LaOs2B2 (Fddd, no. 70), C_B, on 1 of 12 sublattice sites
functional: DFT-PBEsol
N(E) within ~0.4 eV of EF: 0.394 states/eV per atom

Ti2Mo2C3 (R-3m, no. 166), neutral V_Mo, 28 atoms/cell
functional: HSEsol
N(E) within ~0.4 eV of EF: 0.275 states/eV per atom

SrLa5In4 (P4/mmm), Ga substituting for In (site 2 of 2), 1 in 16
functional: r2SCAN+rVV10
N(E) within ~0.4 eV of EF: 0.922 states/eV per atom

In6NPSb4 (Pmm2, no. 25), neutral V_In (next to 2 N), 24 atoms/cell
functional: DFT (LDA)
N(E) within ~0.4 eV of EF: 0.315 states/eV per atom

ordered La2Pt3Zn0.5Hg0.5Sn4 (I-42m, no. 121)
functional: DFT-PBEsol
N(E) within ~0.4 eV of EF: 0.402 states/eV per atom

Ag3GeS4 (Pmn2_1, no. 31), neutral V_Ge, 32 atoms/cell
functional: r2SCAN+D3(BJ)-ATM
N(E) within ~0.4 eV of EF: 0.459 states/eV per atom

AlB2-type MgB2, Bi_Mg, 12.5% Bi doping
functional: vdW-DF
N(E) within ~0.4 eV of EF: 0.219 states/eV per atom

CaYPd5Ge2 (P4/mmm, no. 123), Al_Ge, on 1 of 8 sublattice sites
functional: OFR2
N(E) within ~0.4 eV of EF: 0.483 states/eV per atom

Sr2Au3Ga (Pmm2), neutral Au vacancy (next to 3 Au), 24-atom cell
functional: HSE12
N(E) within ~0.4 eV of EF: 0.425 states/eV per atom

SrAu10Zn2 (P-1, no. 2), neutral Zn_Au (site 2 of 6), 26 atoms/cell
functional: DFT-HSE06
N(E) within ~0.4 eV of EF: 0.242 states/eV per atom

Bi3Se4 (R-3m, no. 166), P_Se (6-fold site), on 1 of 16 sublattice sites
functional: GAM
N(E) within ~0.4 eV of EF: 0.338 states/eV per atom

Ta3Co5 (Cmmm, no. 65)
functional: DFT-HSE06
N(E) within ~0.4 eV of EF: 0.438 states/eV per atom

Ag12InAl3 (P4/mmm)
functional: r2SCAN+D4+SOC
remark: doubtful
N(E) within ~0.4 eV of EF: 0.305 states/eV per atom

Hf6C3N2O (P-1, no. 2)
functional: r2SCAN+SOC
N(E) within ~0.4 eV of EF: 0.222 states/eV per atom

CaLaPd5P2 (P4/mmm, no. 123), Zr_La, on 1 of 4 sublattice sites
functional: r2SCAN-L
N(E) within ~0.4 eV of EF: 0.298 states/eV per atom

Pd5Au6 (C2/m, no. 12), Cd_Pd (next to 6 Au and 6 Pd), on 1 of 15 sublattice sites
functional: optPBE-vdW
N(E) within ~0.4 eV of EF: 0.669 states/eV per atom